Computed values

Within DFT-r2SCAN, NiGeS [Pca2_1] is found to have a ρ of 6.11 g/cc, a decomposition energy (negative if stable) of -48 meV atom⁻¹ and a cohesive energy of the solid of 4.24 eV per atom.
Bi2MoO6 [Fmm2] was studied in r2SCAN+rVV10, where its ρ equals 8.24 g/cc, its decomposition energy (negative if stable) equals 15 meV atom⁻¹ and its cohesive energy of the solid equals 4.92 eV per atom. Measurements on Bi2MoO6 (γ, koechlinite, Pca21) find a density of 8.26 g/cm³ (pycnometry).
Sc2Mg5Sn2C [R-3m] was studied in DFT-PBEsol, where its ρ equals 3.62 g/cc and its N(EF) equals 0.50 per eV per atom.
RbSbS2 [P-1] was studied in DFT-r2SCAN, where its ρ equals 3.69 g/cc, its decomposition energy (negative if stable) equals -31 meV atom⁻¹ and its cohesive energy of the solid equals 3.16 eV per atom.
Within DFT-r2SCAN, SrGaAsO [R3m] is found to have a ρ of 4.92 g/cc, a decomposition energy (negative if stable) of 9 meV atom⁻¹ and a cohesive energy of the solid of 4.38 eV per atom.
Sc4N3H [Pm-3m] was studied in DFT-r2SCAN, where its ρ equals 4.07 g/cc, its decomposition energy (negative if stable) equals 143 meV atom⁻¹, its cohesive energy of the solid equals 5.75 eV per atom and its N(EF) equals 0.45 per eV per atom.
Within DFT-r2SCAN, La2O2Se [I4/mmm] is found to have a ρ of 6.24 g/cc, a decomposition energy (negative if stable) of -114 meV atom⁻¹ and a cohesive energy of the solid of 6.61 eV per atom.
Within DFT-r2SCAN, Li3S2 [P-3m1] is found to have a ρ of 1.68 g/cc, a decomposition energy (negative if stable) of 78 meV atom⁻¹ and a cohesive energy of the solid of 3.41 eV per atom.
TlTe3 [Cmcm] was studied in r2SCAN+rVV10, where its ρ equals 6.84 g/cc, its decomposition energy (negative if stable) equals 80 meV atom⁻¹, its cohesive energy of the solid equals 2.53 eV per atom and its N(EF) equals 0.43 per eV per atom.
Within DFT-r2SCAN, SrRh2Sb2 [I4/mmm] is found to have a ρ of 7.80 g/cc, a cohesive energy of the solid of 4.29 eV per atom and a N(EF) of 0.639 per eV per atom.
Within DFT-r2SCAN, LaAg2In2 [I4/mmm] is found to have a ρ of 7.94 g/cc, a decomposition energy (negative if stable) of 36 meV atom⁻¹, a cohesive energy of the solid of 3.27 eV per atom and a N(EF) of 0.53 per eV per atom.
arsenopyrite-type RuSbTe was studied in DFT-r2SCAN, where its ρ equals 8.69 g/cc, its decomposition energy (negative if stable) equals -19 meV atom⁻¹ and its cohesive energy of the solid equals 4.06 eV per atom. Experiment gives it a density of 8.87 g/cm³ (arsenopyrite type, 298 K, X-ray density).
LiMnN [P4/nmm] was studied in DFT-r2SCAN, where its ρ equals 4.13 g/cc, its decomposition energy (negative if stable) equals 51 meV atom⁻¹ and its cohesive energy of the solid equals 3.74 eV per atom.
Within DFT-r2SCAN, CaSiN [P4/nmm] is found to have a ρ of 3.07 g/cc, a decomposition energy (negative if stable) of 224 meV atom⁻¹, a cohesive energy of the solid of 4.78 eV per atom and a N(EF) of 0.18 per eV per atom.
Tl2SiF6 [Fm-3m] was studied in r2SCAN+rVV10, where its ρ equals 6.32 g/cc, its decomposition energy (negative if stable) equals 8 meV atom⁻¹ and its cohesive energy of the solid equals 4.54 eV per atom. In the lab, Tl2SiF6 (Fm-3m) shows a density of 5.72 g/cm³.
Within DFT-r2SCAN, delafossite CuGaO2 [R-3m] is found to have a ρ of 6.27 g/cc and a decomposition energy (negative if stable) of -9 meV atom⁻¹. Experimentally, CuGaO2 (R-3m) has a density of 6.034 g/cm³ (X-ray).